We ran DFT-r2SCAN on Sc3IrC4 (C2/m) and found that its modulus of elasticity in shear is 132 GPa and its Young modulus is 326 GPa.

When Mn3NZn antiperovskite is calculated with DFT-r2SCAN, the modulus of elasticity in shear is 79 GPa and the Young modulus is 197 GPa.

When NiO4V (C2/m) is calculated with DFT-r2SCAN, the modulus of elasticity in shear is 59 GPa and the Young modulus is 156 GPa.

We ran DFT-r2SCAN on Co2Sc5 (C2/c) and found that its modulus of elasticity in shear is 23 GPa and its Young modulus is 63 GPa.

We ran DFT-r2SCAN on CoV2F9 (P-3m1) and found that its modulus of elasticity in shear is 42 GPa and its Young modulus is 110 GPa.

When MoNaO2 (R-3m) is calculated with r2SCAN+U, the modulus of elasticity in shear is 58 GPa and the Young modulus is 148 GPa.

We ran r2SCAN+rVV10 on Cu2GeTe4Zn (I-42m) and found that its modulus of elasticity in shear is 26.4 GPa and its Young modulus is 68.6 GPa.

We ran r2SCAN+U on FeO (P-1) and found that its modulus of elasticity in shear is 60 GPa and its Young modulus is 162 GPa. In experiments on FeO (cubic, Fm-3m), the shear modulus is 46.8 GPa (single crystal, isotropic average from single-crystal constants, nonstoichiometric wüstite, zero-pressure value of linear fit, GHz ultrasonic interferometry).

We ran r2SCAN+rVV10 on CaO3Zn2 (Imm2) and found that its modulus of elasticity in shear is 20 GPa and its Young modulus is 56 GPa.

When FeNbO4 (I4_1md) is calculated with r2SCAN+U, the modulus of elasticity in shear is 97 GPa and the Young modulus is 251 GPa.

When AuGaSr (Imm2) is calculated with DFT-r2SCAN, the modulus of elasticity in shear is 23 GPa and the Young modulus is 61 GPa.

When β-O5PV2 (I4_1/amd) is calculated with DFT-r2SCAN, the modulus of elasticity in shear is 95.9 GPa and the Young modulus is 244 GPa.